Simulation summary

Task: estimate the GGA-PBEsol result for Ga6N3P2As (P3m1).
Answer: average volume per atom 16 Å3/atom